Relaxed structures from a DFT study of the aqueous oxidation of the Si-H bond of SiH(SiH3)2-H (a cluster model of silicon) by H2O2; 6 further explicit waters

They can include metastable forms and fragments. Learned potentials proposed many of the starting structures.

The reactants' complex (22 H, 8 O and 3 Si atoms, singlet), relaxed in B3LYP-D4 in a continuum of water:
33
pbc="F F F"
Si 1.312 3.176 2.066
Si -0.431 2.924 0.514
Si 0.342 3.115 -1.694
H -1.105 1.616 0.72
O -0.001 -3.676 -0.839
O -0.156 -3.23 -2.201
O 0.024 -0.741 2.302
O -1.678 -2.423 0.919
O -0.478 -0.558 -1.922
O 2.451 -2.8 -0.332
O 1.523 -0.286 0.012
O -2.829 -0.44 -0.584
H 0.814 2.982 3.455
H 1.886 4.544 1.962
H 2.397 2.193 1.815
H -1.441 3.994 0.756
H 0.768 4.518 -1.946
H -0.73 2.772 -2.666
H 1.505 2.225 -1.937
H 0.948 -3.423 -0.621
H -0.298 -2.247 -2.109
H -0.491 0.039 2.557
H -0.63 -1.351 1.886
H -1.1 -2.907 0.277
H -2.195 -3.102 1.379
H 1.01 -0.374 0.85
H -0.492 -0.076 -2.763
H 2.194 -1.852 -0.164
H 2.823 -3.118 0.505
H -2.526 -1.154 0.029
H 0.837 -0.291 -0.692
H -2.886 0.355 -0.032
H -1.365 -0.405 -1.501

The products' complex (22 H, 8 O and 3 Si atoms, singlet), relaxed in B3LYP-D4 in a continuum of water:
33
pbc="F F F"
Si -0.541 2.587 -2.958
Si -1.748 1.645 -1.17
Si -3.597 0.411 -1.947
H 0.882 1.276 0.403
O -0.744 0.674 -0.251
O 1.789 1.401 0.757
O -1.134 -0.544 2.18
O 0.304 -1.503 -1.245
O -0.078 -2.933 1.098
O 1.384 -0.034 3.133
O 2.532 -2.232 1.822
O 2.879 -0.729 -0.54
H -0.035 1.513 -3.854
H 0.625 3.367 -2.46
H -1.414 3.492 -3.753
H -2.213 2.722 -0.257
H -4.513 1.291 -2.722
H -3.14 -0.691 -2.835
H -4.354 -0.184 -0.813
H -0.361 -0.158 -0.685
H 1.739 1.013 1.658
H -1.984 -0.355 2.605
H -1.122 -0.023 1.341
H 0.128 -2.111 -0.485
H 1.261 -1.292 -1.159
H 0.857 -2.799 1.385
H -0.56 -2.205 1.545
H 1.448 0.279 4.048
H 0.423 -0.189 2.959
H 2.23 -1.491 2.392
H 2.786 -1.791 0.983
H 3.676 -0.531 -1.054
H 2.594 0.126 -0.121

An intermediate (22 H, 8 O and 3 Si atoms, singlet), relaxed in B3LYP-D4 in a continuum of water:
33
pbc="F F F"
Si 2.523 -1.755 1.876
Si 0.436 -0.856 2.454
Si -1.44 -2.261 2.541
H 0.705 -1.01 3.976
O 0.042 -0.456 0.455
O 0.101 -1.63 -0.392
O -2.044 1.043 -0.161
O -0.625 3.342 0.431
O 0.785 1.34 -2.885
O -1.78 1.564 -2.805
O 1.391 1.666 -0.47
O 1.092 -1.215 -2.899
H 2.601 -3.187 2.292
H 2.901 -1.695 0.437
H 3.603 -1.052 2.632
H 0.243 0.626 2.479
H -1.083 -3.584 3.131
H -2.11 -2.534 1.235
H -2.482 -1.671 3.432
H -0.826 -1.93 -0.425
H 0.768 -1.397 -1.981
H -2.856 0.705 0.245
H 0.942 0.332 -2.983
H -0.868 4.039 -0.198
H -1.268 2.613 0.266
H 1.073 1.542 -1.891
H -0.233 1.468 -2.905
H -2.1 2.464 -2.972
H -1.974 1.383 -1.847
H 0.985 0.822 -0.122
H 0.782 2.368 -0.134
H 2.022 -1.491 -2.906
H -1.309 0.407 0.094
